At the HISS level, 4H-ZnS in P63mc shows a calculated largest energy gap near the Fermi level of 3.965 eV and a calculated energy of the lowest unoccupied state relative to the highest occupied state of 3.965 eV. As measured, it has a band gap of 3.85 eV (4H). At the DFT-HSE06 level, a neutral Te antisite on the Se site (Te_Se) (site 2 of 2) in Ge6S3Se2Te in Cm (36-atom supercell) shows a calculated largest energy gap near the Fermi level of 0.490 eV and a calculated energy of the lowest unoccupied state relative to the highest occupied state of 0.490 eV. According to HSE06+D3(BJ), Br replacing S (Br_S) (next to 2 Ti and 1 Zr) in ordered Zr0.5Ti0.5S2 in C2/m (on 1 of 24 sublattice sites) has a calculated largest energy gap near the Fermi level of 0.663 eV, a calculated energy of the lowest unoccupied state relative to the highest occupied state of 0.266 eV, a total magnetic moment per cell of 1 Bohr magnetons and a largest local spin magnetic moment μ_spin of 0.531 Bohr magnetons. According to DD-r²SCANH, ordered Hg0.5Zn0.5Te in P1 has a calculated largest energy gap near the Fermi level of 0.910 eV and a calculated energy of the lowest unoccupied state relative to the highest occupied state of 0.910 eV. At the DFT-HSE06 level, the neutral S vacancy (V_S) (site 1 of 2) in ordered ZnS0.4Se0.2Te0.4 in Cm (30-atom supercell) shows a calculated largest energy gap near the Fermi level of 2.387 eV and a calculated energy of the lowest unoccupied state relative to the highest occupied state of 2.387 eV. According to GW (G0W0 from PBE), chalcopyrite copper gallium telluride has a calculated largest energy gap near the Fermi level of 0.884 eV and a calculated energy of the lowest unoccupied state relative to the highest occupied state of 0.884 eV. Experiment gives CuGaTe2 (I-42d) a band gap of 1.23 eV (chalcopyrite). According to TASK, ordered ZnGe0.5Si0.5N2 in I-4 has a calculated largest energy gap near the Fermi level of 3.681 eV and a calculated energy of the lowest unoccupied state relative to the highest occupied state of 3.681 eV. At the optB88-vdW level, Pb substituting for Ir in Ir2S3 in Pbcn (1 in 16) shows a calculated largest energy gap near the Fermi level of 0.562 eV and a calculated energy of the lowest unoccupied state relative to the highest occupied state of 0.000 eV.